DFT results

r2SCAN predicts that S substituting for O (S$_{\mathrm{O}}$) in O$_{2}$SrZn (R$\bar{3}$m, no. 166) (sublattice concentration 1/14) has a substitution energy of 1.9 eV.